DFT results

Crystal & Symmetry & System & Functional & Remark & Maximum zone-center phonon frequency (no LO-TO splitting) [cm-1] \\
\hline
SnZr$_2$S$_5$Te & #1 & - & rVV10 & without LO-TO splitting & 312 \\
Sb$_2$Te$_2$SeS & #2 & - & DFT-PBEsol & without LO-TO splitting & 303 \\
Sr2CuZnO4 & P4/mmm & -1% biaxial strain in the (001) plane & CHGNet 0.3.0 (machine-learned potential) & without LO-TO splitting & 682 \\
TiAg$_2$BeS$_4$ & #121 & -3% uniaxial strain along [100] & DFT-HSE06 & without LO-TO splitting & 494 \\
ScSbSe & #139 & - & SevenNet-0 (machine-learned potential) & without LO-TO splitting & 175 \\
Li2GaAlSe4 & I-42m & - & DFT-r2SCAN & without LO-TO splitting & 401 \\
Fr2Ga2P2O & C2/m & - & r2SCAN+D3(BJ) & without LO-TO splitting & 650 \\
InCu$_2$LaO$_4$ & #164 & +3% biaxial strain in the (0001) plane, other dimensions held & DFT-r2SCAN & without LO-TO splitting & 671 \\